DFT results

formula & system & method & remark & ω$_{harm}$ [cm-1] \\
\hline
α-cristobalite SiO2(101) with 4.9 single silanols per nm² & gain peak (mostly the O-H stretch of hydrogen-bonded OH bonded to Si) in the infrared difference spectrum (after less before, reacting groups only, field normal to the surface, 20 cm-1 line width) of the step O-HfCl2(OH)* + H2O → O-HfCl(OH)2* + HCl (earlier: HfCl4 binds at O-H and loses Cl as HCl, then H2O replaces the grafted group's Cl with OH, releasing HCl), 1.6 nm² cell & r2SCAN+rVV10 & such values missed their lab check in r2SCAN+rVV10; the product may have lower forms & 3359 \\